First-principles data

Mn₂SiGe (space group P2₁); GGA-PBE; formation enthalpy -0.27 eV atom⁻¹
Hf₂ZrTiO₈ (space group Pm), neutral point defect Va_O (next to 3 Hf and 1 Zr), relative to the pure elements, supercell of 24 atoms; MACE-MPA-0 (machine-learned potential); ΔE_f 5.93 eV
Ga₃Al₃PAs₅ (space group P3m1), point defect Sn_As (site 5 of 5), 6.67% Sn substitution; HSE (remark: doubtful); net spin magnetic moment per cell 0.000 Bohr magnetons; largest single-site spin moment (m_max) 0.000 Bohr magnetons
Sc₂In₂AlN₅ (space group C2/m), neutral point defect Va_N (next to 2 In and 4 Sc), 30-atom simulation cell; GGA-PBEsol (remark: doubtful); net spin magnetic moment per cell 0.331 Bohr magnetons; largest single-site spin moment (m_max) 0.033 Bohr magnetons
InGaN2 (space group P-4m2), neutral Ga interstitial, 32-atom cell, from the pure elements; GGA-PBE (remark: doubtful: it includes the strain energy of another functional's geometry); ΔE_f 5.93 eV
NaCuO₂ (space group C2/m), point defect F_O, 8.33% F substitution; GGA-PBE; cell length a 6.605 angstrom; b-axis length 2.795 angstrom; c-axis length 6.155 angstrom; ⟨d⟩ from the doped site to its 2 NNs 2.027 angstrom; per-atom volume change ΔV/V_0 0.859 %
Ni2AlSb (space group Pmn21); GGA-PBE; formation enthalpy -0.32 eV atom⁻¹
SiO₂, thin film exposing the (001) face, around 9 angstroms thick, outermost oxygen swapped out for sulfur; PBE0@PBE; calculated VBM–CBM gap 4.96 eV
Hf3ZrS4Se4 (space group Pm), sheet, 2 layers; HSE; conduction band minimum below the vacuum level 5.01 eV
Ni2GeSi (space group P21/m), (010) surface, 3.4 Å film; GGA-PBE; work function φ 4.54 eV
B11 TiAg (space group P4/nmm), (110) surface plane, 8.1 Å thick; GGA-PBEsol; DOS near E_F (about ±0.2 eV) 1.147 states/eV per atom
VSnH (space group P-6m2); AM05; calculated VBM–CBM gap 0.00 eV